{"formula": "rhombohedral Al2AsSb", "sg": "R-3m", "case": "(010) surface plane, 7.6 Å thick layer", "xc": "PBEsol", "workfunction [eV]": 4.66}
{"formula": "BaZnSn2", "sg": "Cmcm", "case": "(001) surface, 7.1 Å film", "xc": "r²SCAN+SOC", "workfunction [eV]": 3.86}